Simulation summary

MgLa₂FeSeS₅ (P1, triclinic) by MACE-MPA-0 (machine-learned potential) => formation energy from the elements -1.3 eV atom⁻¹